Within a mean-field microkinetic model on rev-vdW-DF2 (worse than guessing on published processes), thermal ALD of NiAl on Al/Ni-terminated NiAl(110) from Ni(iPr-amd)2, then Al(CH3)2Cl, then H2 (doses: 10 Pa for 2 s then 100 Pa for 10 s then 100 Pa for 10 s, with 5 s purges, iPr-amd: N,N'-diisopropylacetamidinate) (remark: this model missed its lab check; the precursor already loosens a ligand as it lands; the model has no sink for the precursor's carbon, so any that stays limits growth; self-limited growth, off the film's composition, with solid C favoured; the amount may depend on the film's assumed reach) is found to have a net Al growth per cycle at 400 °C of 11 atoms/nm² and a net Ni growth per cycle at 400 °C of 3.6 atoms/nm². Within a mean-field microkinetic model on rev-vdW-DF2 (worse than guessing on published processes), thermal ALD of CuAl on Al/Cu-terminated η2-CuAl(001) (axes b < c < a) from Cu(hfac)2, then AlH(CH3)2 (doses: 10 Pa for 2 s then 100 Pa for 10 s, with 5 s purges, hfac: hexafluoroacetylacetonate) (remark: this model missed its lab check; the precursor already loosens a ligand as it lands; the model has no sink for the precursor's carbon, so any that stays limits growth; some by-products' volatility is assumed; saturation is unsure, as dense layers rebuild the surface; the cycles deposit an excess of the co-reactant's metal, with solid Al2O3 favoured; the co-reactant alone keeps depositing its own metal; not yet steady) is found to have a net Al growth per cycle at 300 °C of 10000 atoms/nm² and a net Cu growth per cycle at 300 °C of 0.00 atoms/nm². thermal ALD of CuAl2 on Al/Cu-terminated θ-CuAl2(101) from Cu(P(CH3)3)Cp, then Al(CH3)3 (doses: 10 Pa for 2 s then 100 Pa for 10 s, with 5 s purges) was studied in a mean-field microkinetic model on r²SCAN+rVV10//rev-vdW-DF2 (worse than guessing on published processes) (remark: this model missed its lab check; the precursor already loosens a ligand as it lands; the model has no sink for the precursor's carbon, so any that stays limits growth; saturation is unsure, as dense layers rebuild the surface; self-limited growth, off the film's composition, with solid C favoured), where its net Al growth per cycle at 100 °C equals 0.00 atoms/nm² and its net Cu growth per cycle at 100 °C equals 2.4 atoms/nm².